First-principles data

Within optB88-vdW//rev-vdW-DF2, SiO/Al$_3$Ti(110) (Al-terminated) (remark: the same calculation in rev-vdW-DF2 missed its lab check on binding energies; some starts fell apart, so it may be short-lived) is found to have a harmonic-oscillator adsorption free energy at 10 Pa, 200 °C of -1.33 eV, a harmonic-oscillator adsorption free energy at 10 Pa, 300 °C of -1.08 eV and a harmonic-oscillator adsorption free energy at 10 Pa, 400 °C of -0.83 eV.